Q: What does LDA give for Al$_{2}$CO (#115) (+2% biaxial strain in the (001) plane, other dimensions held)?
A: The strain energy E$_{s}$ is 10.66 meV atom⁻¹ and the ⟨σ$_{∥}$⟩ (tension positive) is 7.883 GPa.

Task: estimate the r2SCAN+rVV10 result for BaPb3O4 (I4mm) (+0.75% uniaxial strain along [100]).
Answer: strain energy E$_{s}$ 0.293 meV atom⁻¹ and uniaxial stress (+ tensile, − compressive) 0.624 GPa

Task: estimate the PET-MAD-S 1.6 (machine-learned potential) result for ZnMgO$_{2}$ (#187) (+1.6% uniaxial strain along [1-100]).
Answer: strain energy E$_{s}$ 0.786 meV atom⁻¹ and uniaxial stress (+ tensile, − compressive) 1.563 GPa

Q: What does PET-MAD-S 1.6 (machine-learned potential) give for Al$_{4}$MgSr (#191) (+2% uniaxial strain along [11-20])?
A: The strain energy E$_{s}$ is 1.968 meV atom⁻¹ and the uniaxial stress (+ tensile, − compressive) is 1.414 GPa.

Task: estimate the r²SCAN result for Lu$_{2}$O$_{2}$Te (#164) (+1% biaxial strain in the (10-10) plane).
Answer: strain energy E$_{s}$ 2.400 meV atom⁻¹ and ⟨σ$_{∥}$⟩ (tension positive) 2.124 GPa

Q: What does r²SCAN give for AcBr$_{2}$I (#63) (+3% uniaxial strain along [010], other dimensions held)?
A: The strain energy E$_{s}$ is 2.538 meV atom⁻¹ and the uniaxial stress (+ tensile, − compressive) is 0.662 GPa.

Task: estimate the MACE-MPA-0 (machine-learned potential) result for AgNb$_{5}$ (#65) (+3% uniaxial strain along [100], other dimensions held).
Answer: strain energy E$_{s}$ 9.319 meV atom⁻¹ and uniaxial stress (+ tensile, − compressive) 5.388 GPa

Q: What does GGA-PBEsol give for Al$_{4}$InN$_{2}$P$_{3}$ (#160) (+3% biaxial strain in the (10-10) plane)?
A: The strain energy E$_{s}$ is 17.60 meV atom⁻¹ and the ⟨σ$_{∥}$⟩ (tension positive) is 5.412 GPa.